Calculated properties

## InGaZnO$_{4}$ in the amorphous state, O atom (bonded to 2 In and 1 Ga; 3.90 Å from the defect) at interstitial H (charge +1; as a hydroxyl; nearest metals In at 2.4 Å, In at 2.6 Å, Ga at 2.9 Å, In at 3.0 Å and Ga at 3.1 Å)
LAK on r2SCAN geometries results
remark: such values missed their lab check; a learned potential made the glass
C_Q(¹⁷O): 4.46 MHz